Simulation summary

MgLu₂Ge₂ (P4/mbm), (100) slab, 14.1 Å thin film
functional: HSE06 hybrid DFT
density of states within about 0.2 eV of the Fermi level: 0.211 states/eV per atom

Ni₆Zn₂Ge (P-62m)
functional: r²SCAN+rVV10
density of states within about 0.2 eV of the Fermi level: 0.705 states/eV per atom